otherwise bare GaSb(110), reaction Ga(C2H5)2* → GaC2H5* + H* + C2H4(g) (β-hydride elimination; the group's β H atom goes to a surface Ga atom that is three or more bonds from its site) at two bonded surface atoms (Ga-H and Sb-Ga(C2H5)2), cell cross-section 1.58 nm² parallel to the surface by r²SCAN+rVV10 => length of the new H-Ga bond in the product 1.98 Å
otherwise H-covered Ge(001)-2×1, reaction Ga(C2H5)2* → GaH(C2H5)* + C2H4(g) (β-hydride elimination; the group's β H atom goes to the Ga atom that bore the alkyl) at the two atoms of one dimer (Ge-Ga(C2H5)2 and Ge-H), 2.56 nm² cell by r²SCAN+rVV10 => length of the new H-Ga bond in the product 1.56 Å